Computed values

DD-PBE0 on HSE06 geometries predicts that Si on N's site next to interstitial H in β-Si3N4 [P63/m] (charge +1, spin 1/2, on the N site with 3 Si at a mean 1.74 Å, about Cs symmetry, nucleus: Si with 4 N at 1.68 to 1.97 Å and 1 Si at 2.36 Å, 2.36 Å from the atom with the most spin) (remark: this charge is never the stable one) has a Voronoi spin population of the atom of 0.128 electrons.

DD-PBE0 on HSE06 geometries gives Rh at a substitutional site (Rh_Si) in elemental silicon (charge 0, spin 1/2, about C3v symmetry, nucleus: Si with 4 Si at 2.34 to 2.35 Å, 2.34 Å from the atom with the most spin, mean of 3 alike) (remark: sensitive to the k-mesh) a Voronoi spin population of the atom of 0.016 electrons.

DD-PBE0 on HSE06 geometries gives a C vacancy defect (Vac_C) in 3C-carborundum (3C polytype, charge +1, spin 1/2, about Cs symmetry, nucleus: Si with 4 C at 1.88 to 1.89 Å, 5.44 Å from the atom with the most spin, mean of 4 alike) a Voronoi spin population of the atom of 0.008 electrons.

DFT-HSE06 predicts that Ti on Hf's site next to a vacancy of O in monoclinic HfO2 [P21/c] (charge +1, spin 1/2, on the O site with 3 Hf at a mean 2.08 Å, about C1 symmetry, nucleus: Hf with 7 O at 2.06 to 2.27 Å, 3.32 Å from the atom with the most spin) has a Voronoi spin population of the atom of 0.003 electrons and a d-orbital spin population in the atom's PAW sphere of 0.002 electrons.

DFT-HSE06 gives a complex of P at the Si position and P at the Si position (P_Si–P_Si) in α-quartz silicon dioxide [No. 154] (charge +1, spin 1/2, about C1 symmetry, nucleus: P with 4 O at 1.50 to 1.55 Å, part of the defect, 3.19 Å from the atom with the most spin) (remark: this charge is never the stable one) a Voronoi spin population of the atom of 0.013 electrons, a spin-up minus spin-down s occupation in the atom's PAW sphere of 0.002 electrons, a spin-up minus spin-down p occupation in the atom's PAW sphere of 0.006 electrons and a d-orbital spin population in the atom's PAW sphere of 0.008 electrons.